Simulation summary

Crystal; System; Functional; Remark; log10 of the rate constant from the adsorbed state in s⁻¹ at 250 °C
non-crystalline HfO2 with 6.7 surface OH groups per square nanometer; "reaction O-H* + HfCp(NMe2)3 → O-Hf(C5H5)(NMe2)2* + HNMe2 (HfCp(NMe2)3 = (cyclopentadienyl)tris(dimethylamido)hafnium) at a full inhibitor layer of 1-octanethiol (bound by OctSH + OH* → C8H17S* + H2O; 4.2 per nm²), less one molecule per cell,, 10 Pa gas pressure, 1.19 nm² cell"; transition-state theory on ωB97M-V//r2SCAN+rVV10; "not checked against measurements; a surface atom is drawn up, over an unknown barrier; from a constrained structure, not a true saddle; one patch of a glass that a learned potential made; the top may be a constrained point on the way into the layer; with estimated vibrations"; -12.8